{"formula": "InAs", "sg": "No. 216", "case": "He in an interstitial site at the intrinsic (111) stacking fault, charge 0, relative to its lowest site in the bulk", "xc": "HSE06 on r2SCAN geometries (VASP)", "remark": "not checked against measurements", "E_site (1.9 Å from the fault midplane toward the anion face, neighbors: 3 In + 3 As) [eV]": -0.164}
{"formula": "Ru", "sg": "Fm-3m", "case": "Ga on Ru's site at the intrinsic stacking fault on (111), relative to its site in the bulk", "xc": "PBEsol on rescaled r2SCAN geometries (VASP)", "remark": "not checked against measurements; the reference site may not be converged", "E_site at d = 1.1 Å from the fault center (hexagonal layer) [eV]": 0.401, "relative energy of the site with local cubic stacking at a distance of 3.2 Å from the middle of the fault [eV]": 0.110, "relative energy of the site with local cubic stacking at a distance of 5.4 Å from the middle of the fault [eV]": -0.073}
{"formula": "Al", "sg": "No. 225", "case": "Y substituting for Al at an intrinsic stacking fault (ISF) on (111), relative to its site in the bulk", "xc": "r2SCAN (VASP)", "remark": "not checked against measurements", "E_site at d = 1.2 Å from the fault center (hexagonal layer) [eV]": -0.310, "relative energy of the site with local cubic stacking at a distance of 3.5 Å from the middle of the fault [eV]": -0.206, "relative energy of the site with local cubic stacking at a distance of 5.8 Å from the middle of the fault [eV]": 0.043, "relative energy of the site with local cubic stacking at a distance of 10.4 Å from the middle of the fault [eV]": -0.014}
{"formula": "Ge", "sg": "No. 227", "case": "P substituting for Ge at an intrinsic stacking fault (ISF) on (111), charge 0, with its carrier, as in a heavily doped crystal, relative to its site in the bulk", "xc": "r2SCAN (VASP)", "remark": "not checked against measurements", "E_site at d = 0.4 Å from the fault center (hexagonal layer) [eV]": -0.041, "E_site at d = 2.9 Å from the fault center (hexagonal layer) [eV]": -0.020, "relative energy of the site with local cubic stacking at a distance of 3.7 Å from the middle of the fault [eV]": -0.035, "relative energy of the site with local cubic stacking at a distance of 10.3 Å from the middle of the fault [eV]": -0.005}
{"formula": "InP", "sg": "No. 216", "case": "Se substituting for P at the (111) coherent twin boundary, a rotation twin, charge +1, relative to its site in the bulk on the polar fault's lower-energy side", "xc": "r2SCAN (VASP)", "remark": "not checked against measurements; uncertain by about 0.005 eV from the potential step across the fault", "site energy at 1.3 Å from the fault center toward the cation face (hexagonal stacking) [eV]": -0.009, "site energy E_site in cubic (ABC) stacking at a distance of 2.1 Å from the central plane of the fault in the anion-face direction [eV]": 0.014, "E_site at d = 4.7 Å from the fault center (cation-face side, cubic layer) [eV]": 0.000, "site energy E_site in cubic (ABC) stacking at a distance of 5.6 Å from the central plane of the fault in the anion-face direction [eV]": 0.015}
{"formula": "Si", "sg": "No. 227", "case": "Ge substituting for Si at the (111) coherent twin boundary, charge 0, relative to its site in the bulk", "xc": "r2SCAN (VASP)", "remark": "not checked against measurements", "E_site at d = 1.2 Å from the fault center (hexagonal layer) [eV]": -0.015, "relative energy of the site with local cubic stacking at a distance of 2.0 Å from the middle of the fault [eV]": 0.004, "relative energy of the site with local cubic stacking at a distance of 4.3 Å from the middle of the fault [eV]": 0.002, "relative energy of the site with local cubic stacking at a distance of 5.1 Å from the middle of the fault [eV]": 0.000, "relative energy of the site with local cubic stacking at a distance of 7.5 Å from the middle of the fault [eV]": 0.000}
{"formula": "SiC", "sg": "No. 186", "case": "C_Si at the (0001) double Shockley stacking fault (2SSF) of type (6,2), 4H polytype, Zhdanov numbers counted towards the Si face, charge 0, relative to its cubic site in the bulk", "xc": "HSE06 on r2SCAN geometries (VASP)", "remark": "not checked against measurements", "site energy E_site in cubic (ABC) stacking at a distance of 0.9 Å from the central plane of the fault in the anion-face direction [eV]": 0.008, "E_site at d = 1.6 Å from the fault center (cation-face side, cubic layer) [eV]": 0.010}
{"formula": "GaAs", "sg": "No. 216", "case": "Ge_As at the (110) APB, after sliding sideways from the ideal structure, charge -1, relative to its site in the bulk", "xc": "r2SCAN (VASP)", "remark": "not checked against measurements", "E_seg (1.1 Å from the fault midplane, coordinated by 1 As + 3 Ga) [eV]": -0.349, "relative energy of the site adjacent to 4 gallium atoms at a distance of 3.0 Å from the middle of the fault [eV]": 0.050, "relative energy of the site adjacent to 4 gallium atoms at a distance of 5.0 Å from the middle of the fault [eV]": -0.014, "relative energy of the site adjacent to 4 gallium atoms at a distance of 7.0 Å from the middle of the fault [eV]": 0.024}
{"formula": "GaP", "sg": "F-43m", "case": "As on P's site at the coherent twin boundary on (111), a rotation twin, charge 0, relative to its site in the bulk", "xc": "PBEsol on rescaled r2SCAN geometries (VASP)", "remark": "not checked against measurements", "site energy at 1.2 Å from the fault center toward the cation face (hexagonal stacking) [eV]": -0.008, "site energy E_site in cubic (ABC) stacking at a distance of 2.0 Å from the central plane of the fault in the anion-face direction [eV]": -0.001}
{"formula": "InSb", "sg": "No. 216", "case": "Ti substituting for In at an intrinsic stacking fault (ISF) on (111), charge +1, relative to its site in the bulk on the polar fault's lower-energy side", "xc": "r2SCAN (VASP)", "remark": "not checked against measurements; uncertain by about 0.005 eV from the potential step across the fault", "site energy at 0.5 Å from the fault center toward the cation face (hexagonal stacking) [eV]": -0.078, "site energy at 3.3 Å from the fault center toward the anion face (hexagonal stacking) [eV]": -0.058, "E_site at d = 4.3 Å from the fault center (cation-face side, cubic layer) [eV]": -0.019, "site energy E_site in cubic (ABC) stacking at a distance of 7.1 Å from the central plane of the fault in the anion-face direction [eV]": 0.010}
{"formula": "AlSb", "sg": "F-43m", "case": "interstitial He at the intrinsic stacking fault on (111), charge 0, relative to its lowest site in the bulk", "xc": "HSE06 on r2SCAN geometries (VASP)", "remark": "not checked against measurements", "E_site (2.0 Å from the fault midplane toward the anion face, neighbors: 3 Al + 3 Sb) [eV]": -0.119}
{"formula": "GaSb", "sg": "No. 216", "case": "P_Sb at the (110) APB, charge 0, relative to its site in the bulk", "xc": "PBEsol on rescaled r2SCAN geometries (VASP)", "remark": "not checked against measurements", "E_seg (1.2 Å from the fault midplane, coordinated by 3 Ga + 1 Sb) [eV]": 0.131, "relative energy of the site adjacent to 4 gallium atoms at a distance of 3.2 Å from the middle of the fault [eV]": -0.010}
{"formula": "BAs", "sg": "No. 216", "case": "In substituting for B at the (111) coherent twin boundary, a rotation twin, charge 0, relative to its site in the bulk", "xc": "r2SCAN (VASP)", "remark": "not checked against measurements", "site energy at 1.1 Å from the fault center toward the anion face (hexagonal stacking) [eV]": -0.156, "E_site at d = 1.7 Å from the fault center (cation-face side, cubic layer) [eV]": -0.121, "site energy E_site in cubic (ABC) stacking at a distance of 3.8 Å from the central plane of the fault in the anion-face direction [eV]": 0.036, "E_site at d = 4.5 Å from the fault center (cation-face side, cubic layer) [eV]": 0.007, "site energy E_site in cubic (ABC) stacking at a distance of 6.6 Å from the central plane of the fault in the anion-face direction [eV]": 0.001}
{"formula": "Mo", "sg": "No. 229", "case": "Sn solute atom at the (110) surface, unreconstructed, with the step along [1-11], on the vicinal (5 4 -1) surface with terraces 11.5 Å wide, one Sn per 8.1 Å of step, relative to Sn in place of a top-layer Mo atom in the terrace's middle", "xc": "r2SCAN+rVV10 on rescaled PBEsol geometries", "remark": "not checked against measurements", "E_site (solute replacing Mo at the step edge) [eV]": -0.25, "relative energy of the solute on a first-layer Mo lattice site at the base of the step [eV]": 1.37, "energy of the adatom site at the step, with the extra Mo atom at its bulk chemical potential [eV]": -0.03, "E_site (solute adatom on the terrace, μ_Mo = E_bulk per atom) [eV]": 0.82}